Task: estimate the r2SCAN+U result for Mn4AsCl5 in I41/amd.
Answer: net moment 0.00 μB per atom

Q: What does r2SCAN+U give for rhombohedral FeF3 in R-3c?
A: The density is 3.66 g/cm³.
In experiments on it, the density is 3.52 g/cm³ (293 K).

Task: estimate the r2SCAN result for dicobalt boride in I4/mcm.
Answer: strain at the best match to Si(001) that keeps its symmetry 10.5 %, smallest cell that fits Si(001) within 2% 119 Å², strain at the best simple match to Si(001) that keeps its symmetry 10.5 % and strain at the best simple match to Si(001) 10.5 %

Task: estimate the r2SCAN+U result for Fe2LiNaO4 in I-4.
Answer: strain at the best simple match to Ni(001) that keeps its symmetry 2.9 %

Q: What does r2SCAN give for MnCaSi in P4/nmm?
A: The net moment is 0.00 μB per atom.

Q: What does r2SCAN give for BiCaCs in P4/nmm?
A: The density is 4.64 g/cm³, the energy above competing phases is -128 meV/atom and the cohesive energy is 2.61 eV/atom.

Q: What does r2SCAN give for FeNiN in P4/mmm?
A: The density is 7.31 g/cm³, the energy above competing phases is 92 meV/atom, the cohesive energy is 4.73 eV/atom and the states at Fermi level is 0.58 per eV per atom.

Q: What does r2SCAN+rVV10 give for Ca9Sb6O2 in I4/m?
A: The energy of formation is -1.65 eV per atom.

Q: What does r2SCAN give for MnNiZn in P4/mmm?
A: The volume is 12.8 Å³ per atom.

Q: What does r2SCAN give for Cr2O in C222?
A: The energy of formation is -1.13 eV per atom.

Q: What does r2SCAN give for Cr2O3 in R-3c?
A: The smallest cell that fits Fe(001) within 2% is 172 Å² and the strain at the best simple match to Fe(001) is 15.6 %.

Q: What does r2SCAN give for SrZn(CO3)2 in P-4n2?
A: The energy above competing phases is 49 meV/atom.

Task: estimate the r2SCAN result for Co2Sr2O5 in Ima2.
Answer: density 5.30 g/cm³, energy above competing phases 35 meV/atom, cohesive energy 5.13 eV/atom and states at Fermi level 0.19 per eV per atom

Q: What does r2SCAN give for Al4Cu2Ni3Cr in P4/mmm?
A: The largest atomic moment is 3.39 μB, the magnetisation is 0.00 T, the size of the spin polarisation at Fermi level is 0.0 % and the lead of parallel spins over the best other order is -378 meV per magnetic atom.

Task: estimate the r2SCAN result for BaYMgO5B in P4bm.
Answer: net moment 0.00 μB per atom

Q: What does r2SCAN give for Co2NiZn2Se5 in P-4m2?
A: The largest atomic moment is 2.27 μB, the magnetisation is 0.00 T and the size of the spin polarisation at Fermi level is 0.0 %.

Task: estimate the r2SCAN+U result for trirutile Fe2LiF6 in P42nm.
Answer: strain at the best match to Fe(001) that keeps its symmetry 13.1 %

Task: estimate the HSE06 result for cubic lanthanum aluminum oxide.
Answer: computed band gap 4.86 eV
In the lab, LaAlO3 (amorphous) shows a band gap of 5.6 eV.

Task: estimate the r2SCAN+rVV10 result for Ra4Sb2O in I4mm.
Answer: volume 39.3 Å³ per atom

Task: estimate the r2SCAN result for Co2KSe2 in I4/mmm.
Answer: density 5.02 g/cm³, cohesive energy 3.68 eV/atom and states at Fermi level 0.42 per eV per atom

Task: estimate the r2SCAN result for rhombohedral LaFeO3 in R-3c.
Answer: computed least direct gap 1.73 eV

Q: What does HSE06 give for BaSr2GaO4F in I4/mcm?
A: The computed least direct gap is 5.87 eV.

Task: estimate the r2SCAN result for FeMn3Sr2As4 in Cm.
Answer: largest atomic moment 4.07 μB, magnetisation 0.00 T and lead of parallel spins over the best other order -277 meV per magnetic atom

Task: estimate the r2SCAN+U+rVV10 result for MnCs2Cl6 in Fm-3m.
Answer: volume 28.6 Å³ per atom

Q: What does r2SCAN give for Be2Co13Mn3Si2 in P4/mmm?
A: The density is 7.77 g/cm³, the cohesive energy is 4.59 eV/atom and the states at Fermi level is 0.68 per eV per atom.

Task: estimate the r2SCAN result for CoCsF3 in R-3m.
Answer: largest atomic moment 2.62 μB, magnetisation 0.00 T and lead of parallel spins over the best other order -14 meV per magnetic atom

Task: estimate the r2SCAN result for TiCo2Ge in Fm-3m.
Answer: net moment 0.50 μB per atom
In the lab, TiCo2Ge (Fm-3m) shows a saturation moment per atom of 0.5 μB (low temperature compared to Tc, SQUID magnetometry).

Q: What does mBJ give for SrCsAs in P4/nmm?
A: The computed band gap in mBJ is 2.11 eV.

Task: estimate the r2SCAN+U+rVV10 result for MnCl in Cmcm.
Answer: density 3.58 g/cm³ and energy above competing phases 358 meV/atom

Q: What does r2SCAN give for AlVMn2 in Fm-3m?
A: The computed band gap is 0.00 eV.

Task: estimate the r2SCAN+U result for Fe3AlO6 in R32.
Answer: energy of formation -2.10 eV per atom

Task: estimate the r2SCAN result for BeCo5MnSi in P4/mmm.
Answer: net moment 1.24 μB per atom